{"compound": "orthorhombic CaGd2O4 (calcium gadolinium oxide)", "space_group": "Pnma", "method": "r2SCAN and HSE06", "electronic permittivity": 3.94, "ionic permittivity": 21.7, "refractive index": 1.99, "birefringence": 0.045, "reflectance below the gap": 0.109, "electronic polarisability [Å³ per formula unit]": 11.7}
{"compound": "orthorhombic FeAlF5 (iron aluminum fluoride)", "space_group": "Immm", "method": "HSE06", "electronic permittivity": 2.06, "refractive index": 1.44, "birefringence": 0.007, "reflectance below the gap": 0.032, "electronic polarisability [Å³ per formula unit]": 5.17}
{"compound": "orthorhombic Bi2O3 (bismuth sesquioxide)", "space_group": "Pbcn", "method": "HSE06", "electronic permittivity": 5.16, "refractive index": 2.27, "birefringence": 0.213, "reflectance below the gap": 0.151, "electronic polarisability [Å³ per formula unit]": 12.2, "experiment": "Bi2O3 (α (bismite), P21/c): refractive index 2.42 (at 589 nm)"}
{"compound": "tetragonal Y2CrO6 (yttrium chromium oxide)", "space_group": "I-42m", "method": "HSE06", "electronic permittivity": 3.81, "refractive index": 1.95, "birefringence": 0.027, "reflectance below the gap": 0.104, "electronic polarisability [Å³ per formula unit]": 14.1}
{"compound": "trigonal MgCdSeS", "space_group": "P3m1", "method": "HSE06", "electronic permittivity": 4.66, "refractive index": 2.16, "birefringence": 0.025, "reflectance below the gap": 0.135, "electronic polarisability [Å³ per formula unit]": 13.4}
{"compound": "Bi4MgO8", "space_group": "P-1", "method": "r²SCAN", "electronic permittivity": 6.47, "ionic permittivity": 40.1, "refractive index": 2.54, "birefringence": 0.225, "reflectance below the gap": 0.190, "electronic polarisability [Å³ per formula unit]": 30.5}
{"compound": "cubic Ca4P6N12S", "space_group": "I-43m", "method": "HSE06", "electronic permittivity": 3.64, "refractive index": 1.91, "birefringence": 0.000, "reflectance below the gap": 0.097, "electronic polarisability [Å³ per formula unit]": 36.3}
{"compound": "anti-K2NiF4-type Ca4Bi2O", "method": "r2SCAN and r2SCAN+rVV10", "electronic permittivity": 8.69, "ionic permittivity": 17.1, "refractive index": 2.95, "birefringence": 0.129, "reflectance below the gap": 0.243, "electronic polarisability [Å³ per formula unit]": 31.4}